{"formula": "BaSrTi2O6 (barium strontium titanium oxide)", "sg": "Fm-3m", "xc": "PBE", "remark": "doubtful: it includes the strain energy of another functional's geometry", "mixing enthalpy with respect to I4/mcm SrTiO3 and I4/mcm BaTiO3 [meV per atom]": 6.371}